Simulation summary

Calculations on hexagonal Co₃Zn [#187] with r2SCAN meta-GGA yield a net magnetic moment of 1.30 μB per atom. With rMS-RPBEl, we obtain for tetragonal GaMoTa₂ [#123] a density of states within about 0.2 eV of the Fermi level of 0.606 states/eV per atom and a mean Fermi velocity of 3.819 10⁵ m/s.